First-principles data

- SnGeSi₁₀ (space group Pmm2, No. 25), Al_Si defect (site 7 of 10), 1 in 20: MACE-MPA-0 (machine-learned potential) substitution energy 0.47 eV
- MoBiF6 (space group R-3), Sb substituting for Bi, 1 in 4: r2SCAN+rVV10 substitution energy 0.88 eV
- Pt3Al (space group I4/mcm), Ge substituting for Pt (site 1 of 2), 16.7% Ge: DFT (PBEsol) density of states within about 0.4 eV of the Fermi level 0.428 states/eV per atom
- Ni₂TaMg(1 1 0) (space group P4/mmm, No. 123), 8.7 Å film: DFT (PBEsol) work function 4.23 eV
- SnSr₂O₄ (space group Cmce, No. 64), Cu_Sn defect, 1 in 4: DFT (PBEsol) net spin moment of the cell 1 μB, largest spin moment on one atom 0.416 μB
- ZrIn₂F₆ (space group C2/m, No. 12), Cl_F defect (site 1 of 2), 1 in 18: DFT (PBEsol) lattice constant a 7.311 Å, lattice constant b 7.696 Å, lattice constant c 6.907 Å, mean distance from the doped site to its nearest neighbour 2.542 Å, change in volume per atom 2.114 %
- Ga₂GeO₅ (space group Pnnm, No. 58), B_Ga defect (5-fold site), 1 in 8: r2SCAN meta-GGA lattice constant a 8.104 Å, lattice constant b 8.571 Å, lattice constant c 5.684 Å, change in volume per atom 0.176 %
- NaPSe₃ (space group C2/m, No. 12): DFT (PBEsol) hole mass (harmonic mean over directions) 0.474 m_e
- YCaNaF₆ (space group P3, No. 143), neutral Hᵢ defect, 27-atom cell: DFT (PBEsol) largest shift of a host atom 0.616 Å
- InRbPo(0 0 1) (space group Cmcm, No. 63), 5.5 Å film: HSEsol calculated band gap 1.38 eV
- GeSbTe (space group Pnna), sheet, 2 layers: HSE06+D3(BJ) calculated band gap 1.63 eV
- MoTiC (space group I4₁md, No. 109), vanadium-for-Mo substitution, 1 in 10: r2SCAN meta-GGA lattice constant a 4.236 Å, lattice constant c 8.579 Å, mean distance from the doped site to its 3 nearest neighbours 2.023 Å, change in volume per atom -0.528 %
- Pd₃NiCo₄ (space group P6̄m2, No. 187): DFT (PBEsol) formation energy 0.09 eV per atom
- Pb₅S₂I₆ (space group C2/m, No. 12), two-dimensional crystal, 2 layers: rVV10 cleavage energy 0.46 J/m²
- HfZrPd4In2 (space group P-6m2): PET-MAD-S 1.6 (machine-learned potential) (remark: without LO-TO splitting) highest zone-center phonon 204 cm⁻¹
- AlAg₂ZnBa₄ (space group Pmm2, No. 25): r2SCAN meta-GGA formation energy -0.20 eV per atom